When VZr$_2$Se$_5$S in No. 8 is calculated with HSE12s (remark: doubtful: it includes the strain energy of another functional's geometry), the energy of mixing from VZr2S6 and VZr2Se6 in the P-31m structure is -0.183 meV/atom.